Simulation summary

Compound, Symmetry, System, Functional, Remark, Result
bare Ta(110), -, "Hf atom (in Cl3Hf; bonded to 3 Cl, and to 3 Ta of the surface) of the adsorbed product of the step HfCl4 → HfCl3* + Cl*, coverage 0.81 per nm²", r2SCAN ΔSCF on r2SCAN+rVV10 geometries, "its lab check passed, but had no case like this; its calibration, in a metal, may not carry over; the product may have lower forms; less sure for a transition metal in a compound", "E_B(Hf 4f7/2) (E_F = 0, calibrated to one experimental line) 15.07 eV"
ordered Hf0.5Zr0.5O2, #7, "Sr_Hf-La_Zr complex, polar orthorhombic phase, Hf and Zr in alternate (001) planes, charge 0, spin 1/2, about C1 symmetry, nucleus: O with 1 Zr at 2.03 Å, 1 Hf at 2.07 Å, 1 O at 2.26 Å and 1 La at 2.59 Å, 2.26 Å from the atom with the most spin", PBEsol on HSE06 geometries, the defect's images may have set the spin's place, Fermi contact hyperfine coupling a_iso of ¹⁷O -29.1 MHz; ¹⁷O anisotropic hfi parameter (A∥ − a)/2 -59.2 MHz; nuclear quadrupole coupling constant of ¹⁷O -6.05 MHz; Voronoi atomic spin population ρ 0.385 electrons
bulk SrF2 crystal, Fm-3m, etch reaction SrF2(s) + iPrOH(g) → SrF(OiPr)(g) + HF(g), ωB97M-V//r2SCAN+rVV10, only r2SCAN+rVV10 has a lab check's verdict, ΔE_overall per atom removed 5.32 eV
the reaction Si3H8* → SiH3SiH2SiH2* + H* on Co/Si-terminated CoSi(100) precovered with 13.7 Si per nm², -, 1.17 nm² cell, RPBE//rev-vdW-DF2, not checked against measurements, "energy change of the surface reaction, each species adsorbed on its own -1.23 eV"
CH3(ads) → CH2(ads) + H(ads) on Rh(211) (CH3 precoverage 7.5 nm⁻²), -, surface cell area 1.07 nm², rev-vdW-DF2, not checked against measurements; an adsorbed state may be short-lived, "energy change of the surface reaction, each species adsorbed on its own -0.25 eV"
F-43m BAs containing 5.7×10²⁰ cm⁻³ of O_As defects (1.56% of As sites), -, "neutral dopants in a periodic supercell, undoped r2SCAN lattice parameters, C_2v site symmetry, without SOC", LAK on r2SCAN geometries, "not checked against measurements; another form is close in energy, and other methods may prefer it", "dopant-induced shift ΔE of the lowest-lying sublevel of the majority-spin valence-band edge -0.181 eV; weight of the valence band maximum (VBM) state in its lowest split level, majority spin 11 %; shift of the second-lowest majority-spin VBM-derived level upon doping -0.075 eV; spectral weight of the second-lowest-energy component of the split valence band maximum in the majority-spin channel 58 %; energy shift on doping of the third-lowest valence-band-edge state, majority spin 0.138 eV; spectral weight of level 3 (third-lowest in energy) of the split valence band edge, majority spin 21 %"
bare GaAs(001)-β2(2×4), -, "reaction Sb2(g) → Sb2* (adsorption of a growth species), 2.55 nm² surface cell", rev-vdW-DF2//r2SCAN+rVV10, not checked against measurements, E_ad (< 0 for a bound adsorbate) -1.68 eV
pristine (0001) facet of Co, -, "ordered monolayer of the phosphonic acid C7H9O3P (R-PO(OH)2 → RPO3H* + ½ H2, R = benzyl), 1-molecule cell, 3.17 molecules/nm²", rev-vdW-DF2, not checked against measurements; uncertain by about 0.2 μB, Δμ_spin of the ferromagnetic slab (coated − uncoated) 0.0 μB per molecule